DFT results

1. TiBr4 on the CH3CH(CH2)CH3-modified Al3Ti(110) slab (aluminum termination, initial CH3CH(CH2)CH3 surface density 3.6 per nm²), periodic surface cell of 1.4 square nanometres: rev-vdW-DF2 (remark: this method missed its lab check on clean surfaces; the program warned about an electronic state; an adsorbed state may be short-lived; it binds differently on the clean surface) E_ads − E_ads(clean surface), positive if weaker 1.63 eV
2. Cu(Me-amd) adsorbed on Al-terminated θ-CuAl2(001) precovered with 6.2 C2H5 per nm², 1.46 nm² cell, Me-amd: N,N'-dimethylacetamidinate: RPBE//rev-vdW-DF2 (remark: the same calculation in rev-vdW-DF2 missed its lab check on clean surfaces; the surface itself rearranges; the layer rearranges into a higher form than its reference, and a lower one may exist; an adsorbed state may be short-lived; the layer has a lower arrangement that the search missed) E_ads − E_ads(clean surface), positive if weaker 3.55 eV
3. SiH3SiH2SiH2 adsorbed on Si-terminated NbSi2(10-12) precovered with 5.2 I per nm², 1.53 nm² cell: RPBE//rev-vdW-DF2 (remark: the same calculation in rev-vdW-DF2 missed its lab check on clean surfaces; the layer rearranges into a higher form than its reference, and a lower one may exist; an adsorbed state may be short-lived) E_ads − E_ads(clean surface), positive if weaker 0.71 eV
4. MoCl5 adsorbed on Cl-precovered (7.4 nm⁻²) Si-terminated Mo3Si(110), periodic surface cell of 1.35 square nanometres: rev-vdW-DF2 (remark: this method missed its lab check on clean surfaces; the layer rearranges into a higher form than its reference, and a lower one may exist; it may split as it lands; it binds differently on the clean surface) E_ads − E_ads(clean surface), positive if weaker 2.84 eV
5. (CH3)3CNH2 on chd-precovered Ru(0001) (1.9 chd/nm²), 1.59 nm² cell, chd: 1,3-cyclohexadiene: r²SCAN+rVV10//rev-vdW-DF2 (remark: the same calculation in rev-vdW-DF2 missed its lab check on clean surfaces; the clean surface's cell may differ in width) E_ads − E_ads(clean surface), positive if weaker 0.42 eV
6. N2H4 adsorbed on the MeCp-precovered Rh(111) surface (1.9 MeCp/nm²), periodic surface cell of 1.57 square nanometres: optB88-vdW//rev-vdW-DF2 (remark: the same calculation in rev-vdW-DF2 missed its lab check on clean surfaces; the clean surface's cell may differ in width) E_ads − E_ads(clean surface), positive if weaker 0.35 eV
7. SiH3N(CH3)2 adsorbate on a tetragonal WSi2(112) slab with Si termination and a pre-existing Cl adlayer of 8.0 atoms nm⁻², periodic surface cell of 1.24 square nanometres: optB88-vdW//rev-vdW-DF2 (remark: the same calculation in rev-vdW-DF2 missed its lab check on clean surfaces; the surface itself rearranges; the layer has a lower arrangement that the search missed; may include a further rebuilding of the surface; it binds differently on the clean surface) E_ads − E_ads(clean surface), positive if weaker 0.78 eV
8. Al(CH3)2 on Al/Ir-terminated IrAl(110) in the presence of preadsorbed fluorine (9.8 × 10¹⁴ atoms/cm²), periodic surface cell of 1.02 square nanometres: rev-vdW-DF2 (remark: this method missed its lab check on clean surfaces; the surface itself rearranges; an adsorbed state may be short-lived; the layer has a lower arrangement that the search missed; the search may have missed a lower arrangement of the layer; may include a further rebuilding of the surface; it binds differently on the clean surface) E_ads − E_ads(clean surface), positive if weaker -1.03 eV